## GaAs (F-43m) with Sn on 1.56% of the Ga sites (3.4×10²⁰ cm⁻³), periodic array of neutral dopants, at the undoped r2SCAN lattice, no spin-orbit coupling
LAK on r2SCAN geometries results
remark: not checked against measurements
EF − EC (rigid-band approximation, undoped host at the same electron concentration): 0.479 eV
rigid-band DOS at EF of the host at the same n-type carrier concentration: 2.5e+21 per eV per cm³

## SiGe:Bi (F-43m, [Bi] = 1.5×10²¹ cm⁻³, 6.25% of the Ge sublattice), ordered alloy, periodic array of neutral dopants, at the undoped r2SCAN lattice, no spin-orbit coupling
TASK on r2SCAN geometries results
remark: not checked against measurements; the sampled k-points may miss some valleys
EF − EC (undoped host with the same number of electrons in jellium): 0.376 eV

## 4H-SiC (P63mc) with Bi on 2.78% of the C sites (1.3×10²¹ cm⁻³), periodic array of neutral dopants, site beside 4 Si (hexagonal), at the undoped r2SCAN lattice, site symmetry 3m, no spin-orbit coupling
r²SCAN results
remark: not checked against measurements; another form is close in energy, and other methods may prefer it
EF − EC (rigid-band approximation, undoped host at the same electron concentration): 0.378 eV
rigid-band DOS at EF of the host at the same n-type carrier concentration: 7.7e+21 per eV per cm³

## ZnO (P63mc) with Ti on 2.78% of the Zn sites (1.2×10²¹ cm⁻³), periodic array of neutral dopants, at the undoped r2SCAN lattice, no spin-orbit coupling
HSE06 on r2SCAN geometries results
remark: not checked against measurements
EF − EC (undoped host with the same number of electrons in jellium): 1.751 eV